EAM (force field) predicts that monoclinic W5Mo2 (C2/m) (-2.4% biaxial strain in the (010) plane) has a ΔE vs. the undeformed cell of 32.59 meV atom⁻¹ and a mean biaxial stress (tension positive) of -14.31 GPa.